Relaxed structures from a DFT study of COOH adsorbed on Ru(0001) precovered with 1.3 cod per nm²

They can include metastable forms and reference structures, such as a clean host or a free molecule. Learned potentials proposed many of the starting structures, and made any amorphous part.

A slab (C17H25O2Ru100), relaxed in rev-vdW-DF2 with the first 50 atoms held:
144
Lattice="13.5531 0 0 -6.7765 11.7373 0 0 0 25" pbc="T T F"
Ru 0 1.565 6
Ru 2.711 1.565 6
Ru 5.421 1.565 6
Ru 8.132 1.565 6
Ru 10.842 1.565 6
Ru -1.355 3.912 6
Ru 1.355 3.912 6
Ru 4.066 3.912 6
Ru 6.777 3.912 6
Ru 9.487 3.912 6
Ru -2.711 6.26 6
Ru 0 6.26 6
Ru 2.711 6.26 6
Ru 5.421 6.26 6
Ru 8.132 6.26 6
Ru -4.066 8.607 6
Ru -1.355 8.607 6
Ru 1.355 8.607 6
Ru 4.066 8.607 6
Ru 6.776 8.607 6
Ru -5.421 10.955 6
Ru -2.711 10.955 6
Ru 0 10.955 6
Ru 2.711 10.955 6
Ru 5.421 10.955 6
Ru 1.355 0.782 8.138
Ru 4.066 0.782 8.138
Ru 6.777 0.782 8.138
Ru 9.487 0.782 8.138
Ru 12.198 0.782 8.138
Ru 0 3.13 8.138
Ru 2.711 3.13 8.138
Ru 5.421 3.13 8.138
Ru 8.132 3.13 8.138
Ru 10.843 3.13 8.138
Ru -1.355 5.477 8.138
Ru 1.355 5.477 8.138
Ru 4.066 5.477 8.138
Ru 6.777 5.477 8.138
Ru 9.487 5.477 8.138
Ru -2.711 7.825 8.138
Ru 0 7.825 8.138
Ru 2.711 7.825 8.138
Ru 5.421 7.825 8.138
Ru 8.132 7.825 8.138
Ru -4.066 10.172 8.138
Ru -1.355 10.172 8.138
Ru 1.355 10.172 8.138
Ru 4.066 10.172 8.138
Ru 6.777 10.172 8.138
Ru 5.434 1.549 10.243
Ru -0.004 1.586 10.257
Ru 2.717 1.582 10.259
Ru 8.12 1.563 10.265
Ru 10.857 1.576 10.28
Ru -1.334 3.907 10.258
Ru 1.34 3.902 10.271
Ru 4.07 3.912 10.267
Ru 6.784 3.909 10.251
Ru 9.491 3.903 10.264
Ru -2.722 6.271 10.269
Ru 0 6.261 10.265
Ru 2.719 6.271 10.283
Ru 5.424 6.263 10.278
Ru 8.131 6.284 10.271
Ru -4.078 8.595 10.28
Ru -1.343 8.609 10.273
Ru 1.356 8.599 10.283
Ru 4.056 8.613 10.279
Ru 6.789 8.6 10.273
Ru -5.416 10.946 10.261
Ru -2.711 10.947 10.266
Ru 0.003 10.955 10.277
Ru 2.712 10.952 10.268
Ru 5.414 10.964 10.272
Ru 1.412 0.8 12.335
Ru 4.089 0.754 12.31
Ru 6.779 0.787 12.336
Ru 9.476 0.781 12.327
Ru 2.745 3.103 12.31
Ru 8.148 3.096 12.322
Ru 10.775 3.121 12.318
Ru -1.357 5.487 12.335
Ru 6.783 5.451 12.304
Ru 9.467 5.453 12.341
Ru 2.712 7.842 12.336
Ru 0.004 7.857 12.326
Ru -4.032 10.237 12.32
Ru -1.337 10.185 12.336
Ru 1.363 10.169 12.339
Ru 4.026 10.2 12.33
Ru 6.797 10.169 12.338
Ru 12.154 0.788 12.368
Ru 5.41 3.146 12.4
Ru 1.364 5.495 12.358
Ru 4.079 5.471 12.357
Ru -2.683 7.845 12.363
Ru 5.413 7.808 12.373
Ru -0.002 3.131 12.824
Ru 8.145 7.834 12.824
H 1.22 0.627 14.159
H 12.472 0.655 14.237
H 9.669 5.542 14.184
H -1.183 5.616 14.187
H 5.415 8.117 14.228
H 6.532 10.097 14.165
C 0.804 1.716 14.318
C 4.994 3.805 14.258
C -0.789 4.519 14.331
H 1.088 5.58 14.251
C 8.927 6.433 14.333
H -2.779 7.551 14.264
C 7.286 9.2 14.326
C -0.642 1.716 14.4
C 0.66 4.515 14.41
C -3.912 7.691 14.427
C 6.562 7.946 14.388
O 4.356 4.888 14.452
H 7.452 5.022 14.933
H 2.749 2.273 14.973
H 10.82 3.914 14.954
H -4.807 10.595 14.993
H 5.839 2.359 15.096
C 1.714 2.378 15.341
C -1.702 3.841 15.342
C 7.874 5.965 15.325
O 5.364 3.166 15.395
C -5.252 9.655 15.363
C 12.177 2.359 15.573
C 1.4 3.862 15.574
C 6.742 6.976 15.552
C -4.121 8.646 15.598
H 11.24 1.809 15.748
H 2.34 4.404 15.749
H 5.801 6.43 15.712
H -3.183 9.193 15.781
H 1.676 1.814 16.295
H -1.685 4.401 16.298
H 8.358 5.697 16.286
H 7.786 9.903 16.313
H -0.76 2.231 16.48
H 0.785 3.992 16.482
H 6.926 7.567 16.465
H -4.315 8.044 16.503

A slab (C17H25O2Ru100), relaxed in rev-vdW-DF2 with the first 50 atoms held:
144
Lattice="13.5531 0 0 -6.7765 11.7373 0 0 0 25" pbc="T T F"
Ru 0 1.565 6
Ru 2.711 1.565 6
Ru 5.421 1.565 6
Ru 8.132 1.565 6
Ru 10.842 1.565 6
Ru -1.355 3.912 6
Ru 1.355 3.912 6
Ru 4.066 3.912 6
Ru 6.777 3.912 6
Ru 9.487 3.912 6
Ru -2.711 6.26 6
Ru 0 6.26 6
Ru 2.711 6.26 6
Ru 5.421 6.26 6
Ru 8.132 6.26 6
Ru -4.066 8.607 6
Ru -1.355 8.607 6
Ru 1.355 8.607 6
Ru 4.066 8.607 6
Ru 6.776 8.607 6
Ru -5.421 10.955 6
Ru -2.711 10.955 6
Ru 0 10.955 6
Ru 2.711 10.955 6
Ru 5.421 10.955 6
Ru 1.355 0.782 8.138
Ru 4.066 0.782 8.138
Ru 6.777 0.782 8.138
Ru 9.487 0.782 8.138
Ru 12.198 0.782 8.138
Ru 0 3.13 8.138
Ru 2.711 3.13 8.138
Ru 5.421 3.13 8.138
Ru 8.132 3.13 8.138
Ru 10.843 3.13 8.138
Ru -1.355 5.477 8.138
Ru 1.355 5.477 8.138
Ru 4.066 5.477 8.138
Ru 6.777 5.477 8.138
Ru 9.487 5.477 8.138
Ru -2.711 7.825 8.138
Ru 0 7.825 8.138
Ru 2.711 7.825 8.138
Ru 5.421 7.825 8.138
Ru 8.132 7.825 8.138
Ru -4.066 10.172 8.138
Ru -1.355 10.172 8.138
Ru 1.355 10.172 8.138
Ru 4.066 10.172 8.138
Ru 6.777 10.172 8.138
Ru 1.362 3.917 10.243
Ru -4.062 8.598 10.25
Ru -0.008 1.578 10.288
Ru 2.704 1.554 10.268
Ru 5.426 1.578 10.274
Ru 8.156 1.559 10.261
Ru 10.82 1.553 10.276
Ru -1.342 3.919 10.284
Ru 4.062 3.925 10.256
Ru 6.761 3.923 10.254
Ru 9.492 3.91 10.268
Ru -2.711 6.257 10.273
Ru 0.013 6.259 10.289
Ru 2.706 6.257 10.279
Ru 5.415 6.258 10.287
Ru 8.134 6.255 10.274
Ru -1.36 8.607 10.269
Ru 1.354 8.617 10.282
Ru 4.067 8.606 10.265
Ru 6.78 8.611 10.281
Ru -5.41 10.95 10.269
Ru -2.709 10.948 10.256
Ru 0.007 10.966 10.28
Ru 2.711 10.979 10.263
Ru 5.422 10.969 10.271
Ru 4.126 0.793 12.305
Ru 6.72 0.785 12.323
Ru 12.244 0.783 12.323
Ru 0.006 3.144 12.347
Ru 2.742 3.12 12.322
Ru 5.413 3.123 12.304
Ru -1.398 5.512 12.324
Ru 6.829 5.477 12.319
Ru 9.496 5.506 12.329
Ru -2.707 7.83 12.334
Ru 2.688 7.825 12.317
Ru 5.452 7.835 12.335
Ru 8.134 7.809 12.33
Ru -0.037 7.856 12.329
Ru -1.361 10.168 12.33
Ru 6.774 10.159 12.314
Ru 1.339 0.756 12.355
Ru 10.869 3.142 12.37
Ru 8.108 3.155 12.356
Ru -4.069 10.19 12.419
Ru 1.302 10.198 12.371
Ru 4.124 10.187 12.353
Ru 1.339 5.502 12.455
Ru 4.105 5.51 12.479
Ru 9.501 0.787 12.825
H 2.844 2.631 14.149
H 10.562 3.248 14.247
H 8.293 3.299 14.195
H 3.933 10.021 14.18
H 1.614 10.069 14.239
C 8.688 2.195 14.326
H 0.353 3.596 14.323
C 1.279 4.256 14.28
H 2.566 8.08 14.275
C -4.48 10.894 14.273
C 3.512 11.115 14.325
C 10.137 2.18 14.407
C 4.157 6.544 14.414
C 2.064 11.126 14.403
O 1.666 0.244 14.451
H 5.058 7.205 14.465
C 4.49 5.156 14.599
C 0.938 5.627 14.586
H 5.572 4.993 14.716
H -0.146 5.772 14.713
C 2.453 3.474 14.839
H 6.739 1.606 14.941
C 2.96 7.278 14.984
H 5.462 11.693 14.957
H -3.648 9.448 15.117
C 11.205 0.047 15.338
C 7.77 1.52 15.332
C 3.696 4.153 15.423
O -4.116 10.261 15.409
C 1.719 6.551 15.507
C 8.097 0.038 15.568
C 10.881 1.53 15.57
H 2.041 2.792 15.611
H 11.82 2.079 15.742
H 4.386 3.323 15.656
H 0.382 11.225 15.737
H 1.019 7.349 15.81
H 3.341 7.925 15.803
H 7.787 2.082 16.287
H 4.408 11.223 16.294
H 3.441 4.603 16.399
H 1.972 6.016 16.439
H 10.273 1.66 16.483
H 1.928 11.651 16.481

A slab (C17H25O2Ru100), relaxed in rev-vdW-DF2 with the first 50 atoms held:
144
Lattice="13.5531 0 0 -6.7765 11.7373 0 0 0 25" pbc="T T F"
Ru 0 1.565 6
Ru 2.711 1.565 6
Ru 5.421 1.565 6
Ru 8.132 1.565 6
Ru 10.842 1.565 6
Ru -1.355 3.912 6
Ru 1.355 3.912 6
Ru 4.066 3.912 6
Ru 6.777 3.912 6
Ru 9.487 3.912 6
Ru -2.711 6.26 6
Ru 0 6.26 6
Ru 2.711 6.26 6
Ru 5.421 6.26 6
Ru 8.132 6.26 6
Ru -4.066 8.607 6
Ru -1.355 8.607 6
Ru 1.355 8.607 6
Ru 4.066 8.607 6
Ru 6.776 8.607 6
Ru -5.421 10.955 6
Ru -2.711 10.955 6
Ru 0 10.955 6
Ru 2.711 10.955 6
Ru 5.421 10.955 6
Ru 1.355 0.782 8.138
Ru 4.066 0.782 8.138
Ru 6.777 0.782 8.138
Ru 9.487 0.782 8.138
Ru 12.198 0.782 8.138
Ru 0 3.13 8.138
Ru 2.711 3.13 8.138
Ru 5.421 3.13 8.138
Ru 8.132 3.13 8.138
Ru 10.843 3.13 8.138
Ru -1.355 5.477 8.138
Ru 1.355 5.477 8.138
Ru 4.066 5.477 8.138
Ru 6.777 5.477 8.138
Ru 9.487 5.477 8.138
Ru -2.711 7.825 8.138
Ru 0 7.825 8.138
Ru 2.711 7.825 8.138
Ru 5.421 7.825 8.138
Ru 8.132 7.825 8.138
Ru -4.066 10.172 8.138
Ru -1.355 10.172 8.138
Ru 1.355 10.172 8.138
Ru 4.066 10.172 8.138
Ru 6.777 10.172 8.138
Ru 8.122 1.551 10.246
Ru 2.704 1.54 10.271
Ru 0.002 1.562 10.263
Ru 5.419 1.563 10.269
Ru 10.833 1.572 10.276
Ru -1.355 3.911 10.268
Ru 1.356 3.918 10.264
Ru 4.065 3.934 10.265
Ru 6.759 3.906 10.271
Ru 9.485 3.906 10.264
Ru 2.721 6.243 10.272
Ru 8.135 6.247 10.285
Ru -2.717 6.256 10.289
Ru -0.006 6.255 10.269
Ru 5.397 6.253 10.271
Ru -4.07 8.629 10.271
Ru -1.363 8.606 10.27
Ru 1.354 8.6 10.259
Ru 4.059 8.604 10.257
Ru 6.781 8.608 10.267
Ru -5.41 10.945 10.275
Ru -2.724 10.941 10.265
Ru 2.709 10.949 10.275
Ru 0.004 10.954 10.26
Ru 5.41 10.959 10.256
Ru 1.325 0.84 12.323
Ru 6.804 0.814 12.326
Ru 9.48 0.753 12.328
Ru 12.18 0.798 12.325
Ru -0.017 3.096 12.32
Ru 2.712 3.111 12.343
Ru 5.451 3.064 12.328
Ru 10.882 3.112 12.328
Ru -1.339 5.495 12.325
Ru 6.752 5.457 12.336
Ru -2.662 7.775 12.327
Ru 0.006 7.816 12.316
Ru 8.174 7.822 12.345
Ru 2.675 7.888 12.323
Ru 5.369 7.855 12.334
Ru 1.355 10.152 12.326
Ru 4.061 10.21 12.317
Ru 6.744 10.181 12.348
Ru 4.05 0.776 12.364
Ru 8.15 3.119 12.407
Ru 1.324 5.493 12.377
Ru 9.482 5.454 12.373
Ru -1.319 10.128 12.356
Ru 4.062 5.473 12.825
Ru -4.062 10.158 12.824
H 4.337 0.588 14.222
H 2.508 3.198 14.197
H 1.373 5.154 14.245
H 6.697 5.81 14.238
H 5.58 7.822 14.168
H 7.95 7.998 14.227
H 6.749 9.963 14.204
H -1.254 10.385 14.184
C 8.718 3.72 14.257
C 3.246 4.1 14.339
C 4.848 6.911 14.316
C -5.658 10.154 14.339
C -2.411 10.177 14.319
C 2.508 5.349 14.398
C 5.571 5.661 14.422
C -4.912 8.91 14.406
C -3.153 11.42 14.394
O 9.226 4.864 14.463
H 3.358 8.305 14.915
H 0.656 0.395 14.964
H 8.183 2.112 15.047
H 4.776 2.756 14.959
H -1.922 8.21 14.958
C 3.795 7.369 15.312
C -2.531 9.052 15.335
C -5.524 11.284 15.346
O 8.535 2.971 15.371
C 4.291 3.667 15.355
C 2.673 6.346 15.54
C 2.702 -0.001 15.569
C 5.368 4.727 15.611
C -3.973 8.572 15.561
H 1.721 6.883 15.674
H -3.971 7.481 15.708
H 2.714 1.085 15.754
H 6.319 4.231 15.853
H 3.797 3.373 16.303
H 4.281 7.64 16.27
H -2.065 9.364 16.291
H -5.993 10.986 16.305
H 5.108 5.342 16.49
H 2.845 5.778 16.472
H -4.39 9.014 16.483
H -3.653 11.265 16.474

A slab (C17H25O2Ru100), relaxed in rev-vdW-DF2 with the first 50 atoms held:
144
Lattice="13.5531 0 0 -6.7765 11.7373 0 0 0 25" pbc="T T F"
Ru 0 1.565 6
Ru 2.711 1.565 6
Ru 5.421 1.565 6
Ru 8.132 1.565 6
Ru 10.842 1.565 6
Ru -1.355 3.912 6
Ru 1.355 3.912 6
Ru 4.066 3.912 6
Ru 6.777 3.912 6
Ru 9.487 3.912 6
Ru -2.711 6.26 6
Ru 0 6.26 6
Ru 2.711 6.26 6
Ru 5.421 6.26 6
Ru 8.132 6.26 6
Ru -4.066 8.607 6
Ru -1.355 8.607 6
Ru 1.355 8.607 6
Ru 4.066 8.607 6
Ru 6.776 8.607 6
Ru -5.421 10.955 6
Ru -2.711 10.955 6
Ru 0 10.955 6
Ru 2.711 10.955 6
Ru 5.421 10.955 6
Ru 1.355 0.782 8.138
Ru 4.066 0.782 8.138
Ru 6.777 0.782 8.138
Ru 9.487 0.782 8.138
Ru 12.198 0.782 8.138
Ru 0 3.13 8.138
Ru 2.711 3.13 8.138
Ru 5.421 3.13 8.138
Ru 8.132 3.13 8.138
Ru 10.843 3.13 8.138
Ru -1.355 5.477 8.138
Ru 1.355 5.477 8.138
Ru 4.066 5.477 8.138
Ru 6.777 5.477 8.138
Ru 9.487 5.477 8.138
Ru -2.711 7.825 8.138
Ru 0 7.825 8.138
Ru 2.711 7.825 8.138
Ru 5.421 7.825 8.138
Ru 8.132 7.825 8.138
Ru -4.066 10.172 8.138
Ru -1.355 10.172 8.138
Ru 1.355 10.172 8.138
Ru 4.066 10.172 8.138
Ru 6.777 10.172 8.138
Ru 0.003 1.574 10.273
Ru 2.722 1.556 10.27
Ru 5.422 1.562 10.271
Ru 8.134 1.577 10.278
Ru 10.84 1.587 10.271
Ru -1.371 3.903 10.283
Ru 1.351 3.914 10.268
Ru 4.067 3.914 10.267
Ru 6.779 3.919 10.267
Ru 9.504 3.909 10.26
Ru -2.713 6.247 10.28
Ru 2.717 6.247 10.251
Ru 0.009 6.268 10.273
Ru 5.408 6.256 10.265
Ru 8.124 6.27 10.264
Ru -4.058 8.632 10.267
Ru -1.355 8.604 10.266
Ru 1.354 8.603 10.27
Ru 4.065 8.605 10.252
Ru 6.788 8.611 10.276
Ru -5.402 10.945 10.258
Ru -2.727 10.942 10.264
Ru 2.711 10.95 10.28
Ru 0.011 10.969 10.268
Ru 5.419 10.951 10.266
Ru 4.091 0.847 12.325
Ru 6.778 0.817 12.319
Ru 12.21 0.797 12.337
Ru 0.084 3.131 12.33
Ru 2.715 3.144 12.326
Ru 5.429 3.124 12.329
Ru 8.068 3.129 12.326
Ru 1.37 5.468 12.329
Ru 4.069 5.473 12.334
Ru 6.745 5.503 12.325
Ru -0.005 7.787 12.312
Ru 5.419 7.807 12.321
Ru 8.088 7.767 12.318
Ru 4.111 10.147 12.309
Ru 6.761 10.134 12.349
Ru -1.335 10.188 12.34
Ru 1.409 0.805 12.354
Ru 9.45 0.811 12.374
Ru -1.327 5.48 12.37
Ru 9.448 5.475 12.354
Ru -2.705 7.819 12.353
Ru 2.699 7.847 12.412
Ru 1.354 10.182 12.355
Ru 10.865 3.122 12.821
Ru -4.051 10.163 12.823
H 1.125 0.608 14.216
H 9.759 0.607 14.229
H 12.027 0.625 14.165
H 9.598 5.608 14.192
H -2.456 8.037 14.242
H -1.285 9.985 14.188
H 6.722 10.371 14.19
C 11.61 1.718 14.327
C 10.009 4.51 14.322
H -1.66 5.562 14.267
C 2.267 8.544 14.267
C -5.677 10.192 14.329
C -2.436 10.182 14.326
C 10.161 1.692 14.385
C -2.098 4.507 14.428
C -3.169 8.933 14.413
O 1.637 9.63 14.446
C -4.946 11.443 14.392
H 4.806 0.429 14.932
H 8.05 3.913 14.896
H -0.01 2.312 14.983
H 7.411 8.224 14.975
H 3.091 7.089 15.104
C 9.074 3.819 15.303
C -2.565 11.321 15.324
C -1.046 2.378 15.363
O 2.623 7.9 15.4
C 8.007 9.075 15.351
C 9.391 2.334 15.533
C 2.764 0.044 15.551
C -1.38 3.855 15.605
C -4.098 8.621 15.582
H 2.756 1.135 15.701
H 8.448 1.784 15.675
H -0.449 4.407 15.805
H -4.087 7.536 15.77
H 12.482 1.803 16.31
H 9.069 4.37 16.265
H 7.535 9.384 16.305
H -2.089 11.031 16.281
H 9.976 2.199 16.46
H -2.013 3.971 16.503
H -3.68 9.094 16.488
H -4.426 11.333 16.471
